| Compound | Space group | measured | Method | Result |
|---|---|---|---|---|
| ArKTeF7 | Cmcm, #63 | - | r2SCAN | magnetic moment 0.00 μB/atom |
| BaB2O4 | P21/c | BaB2O4 (β, R3c): density 3.85 g/cm³ (298 K) | r2SCAN | mass density 4.72 g/cm3; formation energy with respect to competing phases 5 meV atom⁻¹; cohesion energy 6.57 eV per atom |